harmonic transition-state theory on optB88-vdW//rev-vdW-DF2 run on dissociation of adsorbed SiH₃Cl into adsorbed SiH₂Cl and H on the Co-covered, Si-terminated CoSi₂(111) surface (5.4 Co nm⁻²), supercell area of 1.12 nm² (remark: the same calculation in rev-vdW-DF2 missed its lab check on clean surfaces' barriers; an adsorbed state may be short-lived; it may split as it lands; DFT didn't follow the whole path) finished: 200 °C forward rate constant, log10(k/s⁻¹) = 12.9, 300 °C forward rate constant, log10(k/s⁻¹) = 12.9, 400 °C forward rate constant, log10(k/s⁻¹) = 12.9
PBEsol on HSE06 geometries run on wurtzite AlN, Zr-Ca pair (Zr_Al–Ca_Al), charge +1, spin 1/2, about C1 symmetry, nucleus: Ca with 5 N at 2.16 to 2.76 Å, part of the defect, 2.19 Å from the atom with the most spin (remark: the isotropic part lacks core polarization) finished: ⁴³Ca Fermi-contact hyperfine constant = 2.92 MHz, anisotropic ⁴³Ca hyperfine constant b (A∥ = a + 2b) = -9.34 MHz
rev-vdW-DF2 run on O(ads) on Mo(321) precovered with C5H5 at 2.4 groups/nm², supercell area of 1.67 nm² (remark: this method missed its lab check on clean surfaces; the layer has a lower arrangement that the search missed; the clean surface's cell may differ in width) finished: shift in adsorption energy vs. the clean surface (positive if weaker) = 0.08 eV
r2SCAN+rVV10 run on wurtzite ZnS with Mg on 33.3% of the cation sites, stress-free, one quasi-random Zn32Mg16S48 cell, uniform polarization reversal through the layered hexagonal structure finished: volume per cation at the transition state = 39.75 Å^3, c/a (TS) = 1.375, calculated band gap (at the transition state) = 2.10 eV
PBEsol on HSE06 geometries run on c-BN, S-C pair (S_N–C_N), charge +1, spin 1/2, about Cs symmetry, nucleus: N with 4 B at 1.53 to 1.59 Å, 2.57 Å from the atom with the most spin, mean of 2 alike finished: isotropic part of the nitrogen-14 hyperfine tensor = 2.22 MHz, ¹⁴N anisotropic hyperfine constant b (A∥ = a + 2b) = 1.59 MHz, net unpaired spin inside the atomic Voronoi polyhedron = 0.025 electrons
HSE06 on r2SCAN geometries run on non-crystalline In-Ga oxide of metal composition In:Ga = 1:2, Ga atom (bonded to 4 O; to 5 O without the defect; 2.42 Å from the defect) at an O vacancy holding one H (charge +1; as H on metal; the missing O was bonded to 1 In and 2 Ga; nearest metals Ga at 1.7 Å, In at 2.2 Å, Ga at 2.4 Å, In at 3.2 Å and Ga at 3.6 Å) (remark: such values missed their lab check; a learned potential made the glass) finished: gallium-71 quadrupolar coupling C_Q = 19.4 MHz
r2SCAN+rVV10 run on F-terminated α-Al₂O₃(0001) (10.2 F/nm²), ligand transfer F* + AlCl(CH3)2 → CH3* + AlFCl(CH3), which hands CH3 to a top Al atom (originally bonded to 2 O and 2 F; already with 1 CH3 in place of as many F), 1.37 nm² supercell (remark: not checked against measurements; the ligand ends on another atom; the starting surface has a lower form) finished: ΔEr from isolated reactants to desorbed products = -0.23 eV, desorption energy (E_des) of the gas-phase product = 0.23 eV
HSE06 ΔSCF on r2SCAN geometries run on amorphous In-Ga-Zn oxide (In:Ga:Zn = 3:1:1), In atom (neighbours O at 2.06, 2.13, 2.13, 2.14 and 2.19 Å; nearest metal In at 3.13 Å; 2.26 Å from the defect) at an O vacancy (charge +2; the missing O was bonded to 2 In and 1 Ga; nearest metals Ga at 2.1 Å, In at 2.2 Å, In at 2.3 Å, In at 3.2 Å and Zn at 3.3 Å) (remark: not checked against measurements; a learned potential made the glass; includes a lasting rearrangement of the glass; without the cell's charged background, about 0.2 eV higher per unit of positive charge) finished: XPS chemical shift ΔEb of the In 3d level relative to its mean in the defect-free film = 0.14 eV
r2SCAN-D4//ωB97X-D3(BJ) run on gas-phase dissociative ionization e⁻ + CoCp(CO)(OH2) → CoCp(OH2)⁺ + CO + 2 e⁻ (remark: not checked against measurements; a ground state's spin is unsure) finished: reaction threshold energy from thermochemistry at 0 K = 7.86 eV
HSE06 + one-dimensional multiphonon theory run on diamond cubic Si (space group Fd-3m), In on Si's site next to interstitial C, net spin 1 μB at charge 0 and 0 μB at charge -1 (remark: other routes probably dominate; such values missed their lab check badly, and real capture can be far faster) finished: electron capture cross-section σn at room temperature via direct multiphonon emission, defect charge q = 0 before capture = 1.9e-18 cm², electron capture cross-section σn at 150 K via direct multiphonon emission, defect charge q = 0 before capture = 2.2e-19 cm², electron capture cross-section σn at 450 K via direct multiphonon emission, defect charge q = 0 before capture = 9.7e-18 cm², direct multiphonon rate coefficient for electron capture at room temperature into the defect with initial charge q = 0 = 3.9e-11 cm³/s, Ea of the electron capture cross section around 300 K, defect initially in charge state 0 = 0.10 eV
r2SCAN+rVV10 run on M-phase (P21/c) ZrO₂ (-111) film with 6 layers of metal ions and vacuum on both sides, 2×1 in-plane supercell, bare slab, 2 Y replacing Zr plus 1 O vacancy in a 89 Å² cell, dopants in the topmost cation layer (remark: not checked against measurements) finished: average effective coordination number (ECN) of yttrium atoms = 5.4, average Y–ligand distance in the first coordination shell = 2.256 Å, ⟨q_Bader⟩ of Y = 2.24 e, shortest interatomic distance d(Y–Y) = 3.93 Å, d_min(Y–V_O) = 2.20 Å, avg. bond-vector change (far from dopants) = 0.00 Å
RPBE run on one Ti adatom on strained Co(0001) (εxx = εyy = +1.5%) (remark: the same calculation in r2SCAN+rVV10 missed its lab check on metal adatoms) finished: energy change on adsorbing an isolated atom on the surface (negative if bound) = -4.799 eV